DFT results

cubic Xe (Im-3m); rVV10; atomic volume 56 Å³ per atom
monoclinic Mn3Fe2IrSi6 (C2/m); SevenNet-0 (machine-learned potential); atomic volume 11 Å³ per atom